DFT results

We ran optB88-vdW//rev-vdW-DF2 on c-CCH(O)CHCHCHCH2/Rh(211) (remark: the same calculation in rev-vdW-DF2 missed its lab check) and found that its reaction energy to form it from the gases H2O, CH4 and H2 is 5.44 eV.
We ran LAK on r2SCAN geometries on an O atom (neighbours Zn at 1.90 Å (which has 4 O), Zn at 1.95 Å (4 O), In at 2.08 Å (5 O), Zn at 2.15 Å (3 O); 3.63 Å from the defect) at an O vacancy holding one H (charge +1; as H on metal; the missing O was bonded to 2 In and 1 Ga; nearest metals Ga at 1.9 Å, In at 2.4 Å, In at 2.9 Å, Zn at 3.3 Å and Zn at 4.0 Å) in low-density a-InGaZnO4 (ρ = 4.75 g/cm³) (remark: such values missed their lab check; a learned potential made the glass; the sign means little, as η is near 1) and found that its oxygen-17 quadrupolar coupling C_Q is -2.11 MHz and its ηQ is 0.91.
We ran r2SCAN-D4//ωB97X-D3(BJ) on the removal of one chlorine atom from an isolated ZrCl(OH) molecule to leave Zr(OH) (remark: not checked against measurements; a ground state's spin is unsure) and found that its BDE at 0 K is 5.42 eV.
When a recoiling N atom in AlN (space group P63mc) (wurtzite structure, bonded to 4 Al, 192-atom cell at 0 K, kicked along [0.19 0.81 -1 0.17], 14° from pointing at a bonded neighbour, on a line that passes 0.4 Å from the Al atom 1.8 Å ahead, one trajectory after a recoil of 61.6 eV) is calculated with HSE06 on r2SCAN geometries (remark: not checked against measurements), the stored defect energy after relaxation is 9.34 eV.
We ran rev-vdW-DF2 on the band of the O-H stretch of weakly hydrogen-bonded OH bonded to Si (the higher in wavenumber of 2 such; one mode per cell) at the reacting site before the step Hf-O-H* + HfCl4 → Hf-O-HfCl3* + HCl (earlier: HfCl4 binds at O-H and loses Cl as HCl, then H2O replaces the grafted group's Cl with OH, releasing HCl (three times)) on α-cristobalite SiO2(101) with 4.9 single silanols per nm² (1.6 nm² cell) (remark: such values missed their lab check in r2SCAN+rVV10) and found that its vibrational frequency in the harmonic approximation is 3607 1/cm.
We ran PBEsol ΔSCF on r2SCAN+rVV10 geometries on a Si atom (in C5H16NSi2; bonded to N and 2 C, and to Ru of the surface) of reacted SiMe3(NHSiMe3) (split into C5H16NSi2 (on Ru) and CH3 (on Ru)) on pristine RuAl (110) facet (coverage 1.00 per nm²) (remark: its lab check passed, but had no case like this; other products may be lower) and found that its binding energy of the Si 2p3/2 photoemission line (zero at the Fermi level, calibrated using one measured line) is 100.01 eV.
When gaseous Hf(SH)3 (name: tris(sulfanyl)hafnium) is calculated with CCSD(T)//ωB97X-D3(BJ) (remark: not checked against measurements), the vertical ionisation energy (VIE) is 7.31 eV, the adiabatic ionization potential is 6.98 eV, the vertical electron affinity EA_v is 1.28 eV, the adiabatic EA (anion rearranges during geometry optimization) is 3.63 eV and the anion vertical detachment energy (after anion rearrangement) is 4.60 eV.
We ran scalar-relativistic r2SCAN on an isolated pair of neutral Li and Te atoms (lowest electronic state found, the interaction energy over the bare nuclei's repulsion) (remark: not checked against measurements) and found that its screening function at r = 0.35 Å is 0.142, its screening function at r = 0.4 Å is 0.117, its screening function at r = 0.45 Å is 0.0976, its screening function at r = 0.5 Å is 0.0828, its screening function at r = 0.6 Å is 0.0599 and its screening function at r = 0.7 Å is 0.0427.